Calculated properties

LAK on r²SCAN geometries run on amorphous InGaZnO_x (In/Ga/Zn molar ratio 1/3/2), O atom (bonded to 1 In, 1 Ga and 1 Zn; 3.84 Å from the defect) at an O vacancy (charge +2; the missing O was bonded to 1 In, 1 Ga and 1 Zn; nearest metals Zn at 1.7 Å, Ga at 2.0 Å, In at 2.3 Å, Ga at 2.6 Å and Ga at 2.8 Å) (remark: such values missed their lab check; a learned potential made the glass) finished: ¹⁷O quadrupolar coupling constant C_Q = 5.56 MHz
LAK on r²SCAN geometries run on amorphous InGaZnO4, O atom (bonded to 1 In, 1 Ga and 1 Zn at 1.92 to 2.10 Å), defect-free, quenched sample 8 (remark: such values missed their lab check; a learned potential made the glass) finished: ¹⁷O quadrupolar coupling constant C_Q = 3.69 MHz
r²SCAN run on amorphous InGaZnO_x (In/Ga/Zn molar ratio 2/1/1), O atom (bonded to 2 In, 1 Ga and 1 Zn; 3.42 Å from the defect) at an O vacancy (charge 0; the missing O was bonded to 2 In, 1 Ga and 1 Zn; nearest metals Zn at 1.4 Å, In at 2.3 Å, In at 2.4 Å, Ga at 2.4 Å and Zn at 3.5 Å) (remark: such values missed their lab check; a learned potential made the glass; it may ionize in a larger cell) finished: ¹⁷O quadrupolar coupling constant C_Q = -2.41 MHz, quadrupolar asymmetry parameter ηQ = 0.32
r²SCAN run on amorphous indium-zinc oxide (1:5 In:Zn), O atom (bonded to 4 Zn at 1.96 to 2.06 Å), pristine, quenched model 2 (remark: such values missed their lab check; a learned potential made the glass) finished: ¹⁷O quadrupolar coupling constant C_Q = 2.88 MHz, quadrupolar asymmetry parameter ηQ = 0.56
LAK on r²SCAN geometries run on amorphous InGaZnO_x (In/Ga/Zn molar ratio 3/1/2), O atom (bonded to 2 In and 1 Ga; 3.85 Å from the defect) at interstitial H (charge +1; as a hydroxyl; nearest metals Ga at 2.7 Å, In at 2.8 Å, In at 2.8 Å, In at 2.8 Å and Zn at 2.9 Å) (remark: such values missed their lab check; a learned potential made the glass; includes a lasting rearrangement of the glass) finished: ¹⁷O quadrupolar coupling constant C_Q = 3.54 MHz
LAK on r²SCAN geometries run on amorphous indium-gallium oxide (1:1 In:Ga), O atom (bonded to 1 In and 2 Ga; 2.98 Å from the defect) at an O vacancy (charge 0; the missing O was bonded to 3 In and 1 Ga; nearest metals Ga at 1.8 Å, In at 1.8 Å, In at 2.2 Å, In at 2.5 Å and Ga at 3.3 Å) (remark: such values missed their lab check; a learned potential made the glass) finished: ¹⁷O quadrupolar coupling constant C_Q = 5.49 MHz
r²SCAN run on Ga₂O₃ (amorphous), O atom (bonded to 3 Ga at 1.84 to 2.03 Å) (the lower in coupling of 2 such), pristine, quenched model 1 (remark: such values missed their lab check; a learned potential made the glass) finished: ¹⁷O quadrupolar coupling constant C_Q = 4.04 MHz, quadrupolar asymmetry parameter ηQ = 0.46
r²SCAN run on amorphous InGaZnO_x (In/Ga/Zn molar ratio 4/2/3), O atom (bonded to 3 In; 3.04 Å from the defect) at interstitial H (charge -1; as a hydroxyl; nearest metals In at 2.6 Å, In at 2.7 Å, In at 3.0 Å, Zn at 3.0 Å and In at 3.2 Å) (remark: such values missed their lab check; a learned potential made the glass; metals trap two of the electrons, and in HSE06 such forms are almost never as stable as charge +1) finished: ¹⁷O quadrupolar coupling constant C_Q = 5.67 MHz, quadrupolar asymmetry parameter ηQ = 0.28